Computed values

Within DFT-r2SCAN, cubic La4Rh7As6 (lanthanum rhodium arsenide) in No. 229 is found to have an electron occupation of the 4s subshell per arsenic atom of 1.5, an arsenic 4s band centre (filled states only, Fermi level at zero) of -11.68 eV, an electron occupation of the 4p subshell per arsenic atom of 3.5 and an arsenic 4p band centre (filled states only, Fermi level at zero) of -4.01 eV.